Simulation summary

- Ga2NAs (R3m, no. 160): PBE+D3(BJ) density of states within about 0.2 eV of the Fermi level 0.190 states/eV per atom